DFT results

Calculations on Mo(acetylacetonato)3 on (110)-oriented Mo with predeposited H at an areal density of 9.1 atoms/nm² (1.75 nm² cell, acac: acetylacetonate) with rev-vdW-DF2 yield a shortest bond from adsorbate Mo to surface Mo of 2.63 Å, a shortest bond from adsorbate C to surface Mo of 2.31 Å, a shortest bond from adsorbate O to surface Mo of 2.08 Å, a longest C-C bond length within the adsorbate of 1.53 Å, a longest C-O bond length within the adsorbate of 1.40 Å and a longest Mo-O bond length within the adsorbate of 2.16 Å.